Computed values

According to HSE06 on r²SCAN geometries, an In atom (bonded to 5 O at 2.05 to 2.29 Å) in amorphous In-Ga-Zn oxide (In:Ga:Zn = 5:1:3) (defect-free, quenched sample 6) (remark: such values missed their lab check, which had only other elements; a learned potential made the glass) has a quadrupole coupling C_Q of ¹¹⁵In of 375 MHz. According to HSE06 on r²SCAN geometries, an In atom (bonded to 5 O; 2.90 Å from the defect) at interstitial H (charge +1; as a hydroxyl; nearest metals In at 2.6 Å, Ga at 2.6 Å, Ga at 2.7 Å, In at 2.9 Å and In at 2.9 Å) in non-crystalline In-Ga oxide of metal composition In:Ga = 3:1 (remark: such values missed their lab check, which had only other elements; a learned potential made the glass) has a quadrupole coupling C_Q of ¹¹⁵In of -104 MHz. At the LAK on r²SCAN geometries level, an In atom (bonded to 6 O; 3.49 Å from the defect) at an O vacancy holding one H (charge -1; as H on metal; the missing O was bonded to 2 In and 1 Ga; nearest metals In at 1.9 Å, In at 2.1 Å, Ga at 2.4 Å, Ga at 3.3 Å and Ga at 3.4 Å) in amorphous 3:2:1 indium-gallium-zinc oxide (remark: such values missed their lab check, which had only other elements; a learned potential made the glass; it may ionize in a larger cell; metals trap two of the electrons, and in HSE06 such forms are almost never as stable as charge +1) shows a quadrupole coupling C_Q of ¹¹⁵In of -294 MHz. According to HSE06 on r²SCAN geometries, an In atom (bonded to 6 O at 2.11 to 2.46 Å) in amorphous In-Ga oxide (In:Ga = 1:5) (defect-free, quenched sample 6) (remark: such values missed their lab check, which had only other elements; a learned potential made the glass) has a quadrupole coupling C_Q of ¹¹⁵In of 190 MHz. At the HSE06 on r²SCAN geometries level, an In atom (bonded to 6 O; 3.82 Å from the defect) at an O vacancy holding two H (charge 0; as two H on metals; the missing O was bonded to 1 In and 2 Ga; nearest metals Ga at 1.9 Å, Ga at 2.0 Å, In at 2.5 Å, In at 3.1 Å and In at 3.3 Å) in non-crystalline In-Ga oxide of metal composition In:Ga = 2:1 (remark: such values missed their lab check, which had only other elements; a learned potential made the glass) shows a quadrupole coupling C_Q of ¹¹⁵In of -191 MHz. At the LAK on r²SCAN geometries level, an In atom (bonded to 5 O; 3.58 Å from the defect) at an O vacancy holding one H (charge +1; as H on metal; the missing O was bonded to 3 In; nearest metals In at 2.0 Å, In at 2.3 Å, In at 3.4 Å, In at 3.6 Å and In at 3.8 Å) in non-crystalline In-Zn oxide of metal composition In:Zn = 2:1 (remark: such values missed their lab check, which had only other elements; a learned potential made the glass) shows a quadrupole coupling C_Q of ¹¹⁵In of -162 MHz. At the HSE06 on r²SCAN geometries level, an In atom (bonded to 4 O at 2.01 to 2.08 Å) in amorphous 3:1:1 indium-gallium-zinc oxide (non-defective cell, melt-quench realization 5) (remark: such values missed their lab check, which had only other elements; a learned potential made the glass) shows a quadrupole coupling C_Q of ¹¹⁵In of 267 MHz. At the r2SCAN level, an In atom (neighbours O at 2.10, 2.12, 2.13 and 2.23 Å; H at 1.84 Å; nearest metal In at 3.14 Å; 1.84 Å from the defect) at interstitial H (charge -1; as H on metal; nearest metals In at 1.8 Å, In at 2.0 Å, In at 3.1 Å, In at 3.2 Å and In at 3.2 Å) in amorphous In2O3 (a-In2O3) (remark: such values missed their lab check, which had only other elements; a learned potential made the glass; usually not the lowest form at this charge) shows a quadrupole coupling C_Q of ¹¹⁵In of 268 MHz and a field-gradient asymmetry η of 0.50. At the LAK on r²SCAN geometries level, an In atom (bonded to 6 O; 3.22 Å from the defect) at interstitial H (charge +1; as a hydroxyl; nearest metals In at 2.4 Å, In at 2.6 Å, In at 2.7 Å, Ga at 2.8 Å and Ga at 2.8 Å) in amorphous 4:1:1 indium-gallium-zinc oxide (remark: such values missed their lab check, which had only other elements; a learned potential made the glass; includes a lasting rearrangement of the glass) shows a quadrupole coupling C_Q of ¹¹⁵In of -238 MHz. At the HSE06 on r²SCAN geometries level, an In atom (bonded to 5 O; 3.52 Å from the defect) at an O vacancy holding one H (charge -1; as H on metal; the missing O was bonded to 2 In and 1 Ga; nearest metals In at 1.6 Å, In at 2.1 Å, Ga at 2.4 Å, Zn at 3.6 Å and In at 3.9 Å) in amorphous In-Ga-Zn oxide (In:Ga:Zn = 10:1:1) (remark: such values missed their lab check, which had only other elements; a learned potential made the glass; it may ionize in a larger cell; metals trap two of the electrons, and in HSE06 such forms are almost never as stable as charge +1) shows a quadrupole coupling C_Q of ¹¹⁵In of 307 MHz. According to HSE06 on r²SCAN geometries, an In atom (bonded to 5 O; 3.81 Å from the defect) at an O vacancy with one H 4.2 Å away (charge -1; as H on metal; the missing O was bonded to 1 Ga and 3 Zn; the metals nearest to the vacant site are Zn at 1.4 Å, Zn at 1.4 Å, Zn at 1.6 Å, Zn at 3.4 Å and Zn at 3.4 Å) in amorphous 1:3:6 indium-gallium-zinc oxide (remark: such values missed their lab check, which had only other elements; a learned potential made the glass; metals trap two of the electrons, and in HSE06 such forms are almost never as stable as charge +1) has a quadrupole coupling C_Q of ¹¹⁵In of 227 MHz. At the r2SCAN level, an In atom (bonded to 6 O; 3.89 Å from the defect) at an O vacancy holding one H (charge +1; as H on metal; the missing O was bonded to 1 In, 1 Ga and 2 Zn; nearest metals Zn at 1.9 Å, Zn at 2.0 Å, Ga at 2.1 Å, In at 2.4 Å and In at 3.3 Å) in amorphous In-Ga-Zn oxide (In:Ga:Zn = 2:3:1) (remark: such values missed their lab check, which had only other elements; a learned potential made the glass) shows a quadrupole coupling C_Q of ¹¹⁵In of 232 MHz and a field-gradient asymmetry η of 0.44. According to LAK on r²SCAN geometries, an In atom (bonded to 5 O; 3.98 Å from the defect) at interstitial H (charge -1; as H on metal; nearest metals In at 1.9 Å, Ga at 1.9 Å, Zn at 2.6 Å, Ga at 2.8 Å and Zn at 3.1 Å) in amorphous 1:4:1 indium-gallium-zinc oxide (remark: such values missed their lab check, which had only other elements; a learned potential made the glass; usually not the lowest form at this charge; includes a lasting rearrangement of the glass) has a quadrupole coupling C_Q of ¹¹⁵In of 125 MHz. At the r2SCAN level, an In atom (bonded to 5 O; 3.99 Å from the defect) at interstitial H (charge -1; as H on metal; nearest metals Ga at 1.5 Å, In at 2.0 Å, In at 2.8 Å, Ga at 3.1 Å and In at 3.5 Å) in non-crystalline In-Ga oxide of metal composition In:Ga = 1:1 (remark: such values missed their lab check, which had only other elements; a learned potential made the glass; usually not the lowest form at this charge) shows a quadrupole coupling C_Q of ¹¹⁵In of 158 MHz and a field-gradient asymmetry η of 0.40. At the HSE06 on r²SCAN geometries level, an In atom (bonded to 5 O at 2.07 to 2.19 Å) in amorphous In-Ga-Zn oxide (In:Ga:Zn = 1:1:4) (defect-free, quenched sample 5) (remark: such values missed their lab check, which had only other elements; a learned potential made the glass) shows a quadrupole coupling C_Q of ¹¹⁵In of 101 MHz. According to HSE06 on r²SCAN geometries, an In atom (with a share of the trapped electrons; neighbours O at 2.19, 2.20, 2.23, 2.27 and 2.29 Å; nearest metal In at 2.83 Å; 2.08 Å from the defect) at an O vacancy holding one H (charge -1; as H on metal; the missing O was bonded to 2 In and 2 Ga; nearest metals In at 1.8 Å, Ga at 2.0 Å, In at 2.1 Å, Ga at 2.5 Å and Ga at 3.7 Å) in non-crystalline In-Ga oxide of metal composition In:Ga = 1:2 (remark: such values missed their lab check, which had only other elements; a learned potential made the glass; metals trap two of the electrons, and in HSE06 such forms are almost never as stable as charge +1) has a quadrupole coupling C_Q of ¹¹⁵In of -205 MHz and a field-gradient asymmetry η of 0.76. At the LAK on r²SCAN geometries level, an In atom (with a share of the trapped electrons; neighbours O at 2.08, 2.22, 2.26, 2.45 and 2.46 Å; nearest metal Zn at 2.58 Å; 4.91 Å from the defect) at interstitial H (charge -1; as a hydroxyl; nearest metals Zn at 2.4 Å, Ga at 2.4 Å, Zn at 2.4 Å, Zn at 2.7 Å and Ga at 3.1 Å) in amorphous In-Ga-Zn oxide (In:Ga:Zn = 2:1:3) (remark: such values missed their lab check, which had only other elements; a learned potential made the glass; it may ionize in a larger cell; metals trap two of the electrons, and in HSE06 such forms are almost never as stable as charge +1) shows a quadrupole coupling C_Q of ¹¹⁵In of -428 MHz and a field-gradient asymmetry η of 0.78. According to HSE06 on r²SCAN geometries, an In atom (bonded to 6 O at 2.13 to 2.42 Å) in non-crystalline In-Zn oxide of metal composition In:Zn = 1:2 (non-defective cell, melt-quench realization 7) (remark: such values missed their lab check, which had only other elements; a learned potential made the glass; the sign means little, as η is near 1) has a quadrupole coupling C_Q of ¹¹⁵In of -186 MHz.